Formula, Symmetry, Functional, Result
orthorhombic Sc-Ti-Co compound Sc2TiCo2, Immm, DFT-r2SCAN, largest sphere-integrated spin magnetic moment 0.25 Bohr magnetons
tetragonal Cu2PdAsSe4, I-4, DFT-r2SCAN, copper 3d occupation number per atom 9.7; Cu 3d-band center vs. E_F (occupied states) -2.56 eV; palladium 4d occupation number per atom 9.1; Pd 4d-band center vs. E_F (occupied states) -2.65 eV; arsenic 4s occupation number per atom 1.8; As 4s-band center vs. E_F (occupied states) -11.76 eV
MgHg2Cd2Se5, I-4m2, r²SCAN+rVV10, electron eff. mass (ab plane) 0.078 m_0; c-axis electron effective mass 0.095 m_0
tetragonal La-Pd-Ag-Zn compound La2Pd4AgZn3, P-4m2, DFT-r2SCAN, product of resistivity and electron mean free path along the least favourable axis 17.1 ×10⁻¹⁶ Ω m²
Ba8Rh2F, C2/m, r²SCAN+rVV10, shear modulus μ 5.0 GPa; modulus of elasticity 12.8 GPa; ν 0.28; crystal density 4.44 g/cm³; bulk modulus under hydrostatic loading 9.7 GPa; A_U 2.6
tetragonal manganese arsenide Mn2As, P4/nmm, DFT-r2SCAN, density of states at the Fermi level 0.42 per eV per atom
Ca2Pd2Sb, C2/c, DFT-r2SCAN, shear modulus μ 26.3 GPa; modulus of elasticity 70.1 GPa; ν 0.33; crystal density 6.12 g/cm³; bulk modulus under hydrostatic loading 69.2 GPa; A_U 0.52
h-ZrRuAs, -, DFT-r2SCAN, zirconium 4d density of states at the Fermi energy per eV per zirconium atom 1.02; ruthenium 4d density of states at the Fermi energy per eV per ruthenium atom 1.01; arsenic 4s density of states at the Fermi energy per eV per arsenic atom 0.028; arsenic 4p density of states at the Fermi energy per eV per arsenic atom 0.20